1. a-InGaZnO4 cooled at a rate of 3 × 10¹² K/s, O atom (bonded to 2 In, 1 Ga and 1 Zn; 3.26 Å from the defect) at an O vacancy (charge 0; the missing O was bonded to 1 In, 1 Ga and 2 Zn; nearest metals In at 1.5 Å, Ga at 1.8 Å, Zn at 2.2 Å, Zn at 2.7 Å and Ga at 3.5 Å): HSE06 on r²SCAN geometries (remark: such values missed their lab check; a learned potential made the glass; includes a lasting rearrangement of the glass) C_Q(¹⁷O) 1.46 MHz